Simulation summary

Q: What does AM05 give for CPbSi (P-3m1, no. 164)?
A: The density of states within about 0.2 eV of the Fermi level is 0.340 states/eV per atom.

Q: What does WC give for AgAlCo2 (P3m1, no. 156)?
A: The density of states within about 0.2 eV of the Fermi level is 0.810 states/eV per atom, the mean Fermi velocity is 2.927 10⁵ m/s, the spin polarisation near the Fermi level is -48.96 % and the largest spin moment on one atom is 1.839 μB.

Q: What does HSE give for Al4AsBi2Sb (P2/m, no. 10) (under 0.5 GPa)?
A: The density of states within about 0.2 eV of the Fermi level is 0.372 states/eV per atom.

Q: What does r²SCAN give for Hf3ZrC2N2 (P-6m2)?
A: The density of states within about 0.2 eV of the Fermi level is 0.233 states/eV per atom.

Task: estimate the LDA result for Al3Pt5 (Cmmm, no. 65).
Answer: density of states within about 0.2 eV of the Fermi level 0.305 states/eV per atom

Q: What does r²SCAN give for AlMg2Sn (I4/mmm, no. 139)?
A: The density of states within about 0.2 eV of the Fermi level is 0.356 states/eV per atom, the mean Fermi velocity is 12.79 10⁵ m/s, the Drude plasma energy (mean over directions) is 8.787 eV, the Drude plasma energy (in the basal plane) is 9.190 eV, the Drude plasma energy (along c) is 7.920 eV and the resistivity times mean free path, ρλ (mean over directions) is 8.564 10⁻¹⁶ Ω m².

Q: What does r²SCAN give for LaPtSn (P-6m2) (-1.2% biaxial strain in the (11-20) plane)?
A: The density of states within about 0.2 eV of the Fermi level is 0.427 states/eV per atom, the mean Fermi velocity is 4.919 10⁵ m/s, the energy relative to the unstrained cell is 1.715 meV/atom and the mean in-plane stress, positive in tension is -0.955 GPa.

Task: estimate the OFR2 result for CO3Rb (R-3c, no. 167) (biaxially strained by -1.2% in the (11-20) plane) (remark: doubtful: the average over energy may be far from the value at the Fermi level itself, and can even change the other way).
Answer: density of states within about 0.2 eV of the Fermi level 1.102 states/eV per atom

Q: What does r²SCAN give for AsNbNi (P-62m, no. 189) (constrained to the MoNiAs lattice)?
A: The density of states within about 0.2 eV of the Fermi level is 0.525 states/eV per atom.

Q: What does GGA-PBEsol give for TiZn2Sb (I-4m2) (on the lattice of ZrZn2Sb)?
A: The density of states within about 0.2 eV of the Fermi level is 0.523 states/eV per atom, the mean Fermi velocity is 3.746 10⁵ m/s, the Drude plasma energy (mean over directions) is 3.598 eV, the Drude plasma energy (in the basal plane) is 3.890 eV, the Drude plasma energy (along c) is 2.928 eV and the resistivity times mean free path, ρλ (mean over directions) is 16.78 10⁻¹⁶ Ω m².

Task: estimate the revTPSS result for ditantalum nitride (Ta2N) (P63/mmc, no. 194) (constrained to the Mo2N lattice).
Answer: density of states within about 0.2 eV of the Fermi level 0.430 states/eV per atom

Task: estimate the MS-B86bl result for Bi3GaHf2 (P-4m2, no. 115).
Answer: density of states within about 0.2 eV of the Fermi level 0.453 states/eV per atom